Simulation summary

According to r2SCAN meta-GGA, Y2Ni2Ga7Ge (yttrium nickel gallium germanide) (I4mm) has an ε1 at 633 nm of 0.36 and an ε2 at 633 nm of 31.

According to r2SCAN meta-GGA, Y5GaSe4 (yttrium gallium selenide) (I4/m) has an ε1 at 633 nm of 1.1 and an ε2 at 633 nm of 8.2.

According to r2SCAN meta-GGA, Zr4In3Al (P4/mmm) has an ε1 at 633 nm of 2.5 and an ε2 at 633 nm of 17.

At the r2SCAN+rVV10 level, NiSe2Br (C2/m) shows an ε1 at 633 nm of 0.62 and an ε2 at 633 nm of 16.

At the r2SCAN meta-GGA level, Ba2Pd6CuSb (barium palladium copper antimonide) (C2/m) shows an ε1 at 633 nm of 2.1 and an ε2 at 633 nm of 19.

At the r2SCAN meta-GGA level, the Nb-Mo-Rh compound Nb4MoRh5 (Pmmm) shows an ε1 at 633 nm of 1.8 and an ε2 at 633 nm of 38.

At the r2SCAN meta-GGA level, the Mg-Ni-In compound MgNi3In2 (Cmmm) shows an ε1 at 633 nm of -1.6 and an ε2 at 633 nm of 9.3.

According to r2SCAN meta-GGA, KSrReH9 (potassium strontium rhenium hydride) (Pnma) has an ε1 at 633 nm of 1.4 and an ε2 at 633 nm of 3.2.

At the r2SCAN meta-GGA level, the Ir-Pd-Pt compound IrPd2Pt9 (P4/mmm) shows an ε1 at 633 nm of -25 and an ε2 at 633 nm of 23.

At the r2SCAN meta-GGA level, RuLaSbO (P4/nmm) shows an ε1 at 633 nm of 1.6 and an ε2 at 633 nm of 19.

At the r2SCAN meta-GGA level, Fe3Sb (iron antimonide) (Fm-3m) shows an ε1 at 633 nm of -5.0 and an ε2 at 633 nm of 23.

At the r2SCAN+rVV10 level, PtLa4PTe2 (P2/m) shows an ε1 at 633 nm of 6.2 and an ε2 at 633 nm of 4.1.

According to r2SCAN meta-GGA, BaMg2Zn2Ge2 (barium magnesium zinc germanide) (R-3m) has an ε1 at 633 nm of 6.4 and an ε2 at 633 nm of 23.

According to r2SCAN meta-GGA, CaPd2Ge (calcium palladium germanide) (Cmcm) has an ε1 at 633 nm of -5.8 and an ε2 at 633 nm of 16.

At the r2SCAN meta-GGA level, the Ba-Zn-In-Al compound BaZnIn2Al (I-4m2) shows an ε1 at 633 nm of -1.1 and an ε2 at 633 nm of 28.

At the r2SCAN meta-GGA level, the Hf-Au-Zn compound HfAuZn (P6_3/mmc) shows an ε1 at 633 nm of -2.3 and an ε2 at 633 nm of 22.

According to r2SCAN meta-GGA, the Mn-Rh-Ir-Al compound MnRhIrAl (F-43m) has an ε1 at 633 nm of 4.8 and an ε2 at 633 nm of 21.

According to r2SCAN meta-GGA, L12 Al3Tm has an ε1 at 633 nm of 6.5 and an ε2 at 633 nm of 35.

According to r2SCAN meta-GGA, the La-Mg-In compound La2Mg6In3 (P-62m) has an ε1 at 633 nm of -5.8 and an ε2 at 633 nm of 19.

At the r2SCAN+rVV10 level, La4SbAsSe2 (P2/m) shows an ε1 at 633 nm of 7.5 and an ε2 at 633 nm of 3.0.

At the r2SCAN meta-GGA level, SrCa2SnO (strontium calcium tin oxide) (P4/mmm) shows an ε1 at 633 nm of 8.6 and an ε2 at 633 nm of 8.2.

According to r2SCAN meta-GGA, the Ti-Cu-Au-Al compound TiCuAuAl (F-43m) has an ε1 at 633 nm of 1.6 and an ε2 at 633 nm of 12.

At the r2SCAN meta-GGA level, Ti4FeIr5 (P4/mmm) shows an ε1 at 633 nm of 13 and an ε2 at 633 nm of 20.

According to r2SCAN meta-GGA, Sc2Zn15Al2 (R-3m) has an ε1 at 633 nm of 2.2 and an ε2 at 633 nm of 34.

According to r2SCAN meta-GGA, Sr2PtGe2 (strontium platinum germanide) (C2/m) has an ε1 at 633 nm of 2.9 and an ε2 at 633 nm of 14.

According to r2SCAN meta-GGA, Ba2Al7Si (barium aluminum silicide) (P-4m2) has an ε1 at 633 nm of 3.1 and an ε2 at 633 nm of 30.

According to r2SCAN meta-GGA, CaPdSn4 (P21/m) has an ε1 at 633 nm of -16 and an ε2 at 633 nm of 23.

At the r2SCAN meta-GGA level, PdAu2Zn6 (C2/m) shows an ε1 at 633 nm of -14 and an ε2 at 633 nm of 24.

According to r2SCAN meta-GGA, PtCuAu2 (P4/mmm) has an ε1 at 633 nm of -8.9 and an ε2 at 633 nm of 18.

At the r2SCAN meta-GGA level, BaCuTe2S4 (I-42m) shows an ε1 at 633 nm of -2.2 and an ε2 at 633 nm of 6.5.

At the r2SCAN meta-GGA level, the Sr-Pd-Ga-Sn compound SrPd4GaSn2 (R-3m) shows an ε1 at 633 nm of -6.0 and an ε2 at 633 nm of 12.

According to r2SCAN meta-GGA, Ta2Ni9Al (P4/mmm) has an ε1 at 633 nm of 6.4 and an ε2 at 633 nm of 31.